Computed values

HfTaAl6 (P4/mmm, No. 123), (112)-oriented surface by DFT (PBEsol) -> γ_surf 1.80 J m⁻²
BaCu2O2 (I41/amd), (103) surface by r2SCAN meta-GGA -> γ_surf 0.73 J m⁻²